First-principles data

compound; space group; case; theory; remark; surface energy [J m-2]
Ru2IrSi3; P4/mmm; (110) surface, 6.3 Å film; HSE06; doubtful: it includes the strain energy of another functional's geometry; 1.23
Sc3CuAl2; P4/mmm; (101) surface, 6.1 Å film; r2SCAN; -; 1.51
Hf2N2O; P21/m; (010) surface, 3.4 Å thick; HSE06; -; 1.36
Mg2CdS2Se; Cmc21; (100) surface, 18.5 Å thick; HSE06; -; 0.55